First-principles data

Formula; Symmetry; System; Theory; Theoretical band gap [eV]
rhombohedral Sc2Cd2C; R-3m; -; hybrid DFT (HSE06); 0.00
Sc3Cu2In; P4/mmm; -; DFT (LDA); 0.00
tetragonal ordered Ge0.25Si0.75; P-4m2; -; sX-LDA; 0.64
rhombohedral Hf2SnN; R-3m; cell parameters taken from Ti2SnN; DFT (LDA); 0.00